Computed values

Q: What does r2SCAN + one-dimensional multiphonon theory with HSE06 coupling give for S replacing O (S_{O}) in HfZrO4 in Pc, No. 7 (at an O site coordinated by 1 Hf and 2 Zr (mean distance 2.11 Å), magnetic moment 0 μB in charge state 0 and 1 μB in charge state -1, metastable configuration in charge state 0) (remark: from an extrapolated curve; such values missed their lab check badly, and real capture can be far faster)?
A: The electron capture cross section by direct multiphonon emission at 300 K for the defect in charge state 0 is 6.3e-16 cm².

Task: estimate the HSE06 + one-dimensional multiphonon theory result for vanadium replacing Si next to Cl replacing C in 4H-SiC in P63mc, No. 186 (on the quasi-cubic site of C and the quasi-cubic site of Si, net spin 1 μB at charge +3 and 2 μB at charge +2) (remark: from an extrapolated curve; other routes probably dominate; the repulsion is overstated; such values missed their lab check badly, and real capture can be far faster).
Answer: direct multiphonon hole capture cross-section at 300 K, charge state +2 4.7e-22 cm², direct multiphonon hole capture cross-section at 150 K, charge state +2 1.8e-23 cm², direct multiphonon hole capture cross-section at 450 K, charge state +2 2.1e-21 cm², hole capture coefficient Cp at 300 K by direct multiphonon capture, initial charge state +2 4.3e-15 cm³/s and local Arrhenius activation energy of the cross-section for capturing a hole at charge +2, near 300 K 0.10 eV

Task: estimate the DD-r2SCAN + one-dimensional multiphonon theory with HSE06 coupling result for the H–vacancy complex (H_{i}–V_{Ga}) in β-Ga2O3 in C2/m, No. 12 (4-coordinate Ga site, mean Ga–O bond length 1.84 Å, spin-only moments 2 μB (charge +2) and 1 μB (charge +1)) (remark: the same atoms are lower as another defect; the carrier changes its orbital on the way; one vibration describes it poorly; the host also self-traps holes; from an extrapolated curve; the repulsion is overstated; such values missed their lab check badly, and real capture can be far faster).
Answer: direct multiphonon hole capture cross-section at 300 K, charge state +1 1.8e-19 cm²

Q: What does r2SCAN + one-dimensional multiphonon theory with HSE06 coupling give for Ti on Hf's site next to interstitial N in monoclinic HfO2 in P21/c (net spin 1 μB at charge 0 and 0 μB at charge -1) (remark: one charge is never the lowest (negative U); depends on where the coupling is taken; such values missed their lab check badly, and real capture can be far faster)?
A: The electron capture cross section by direct multiphonon emission at 300 K for the defect in charge state 0 is 9.3e-20 cm².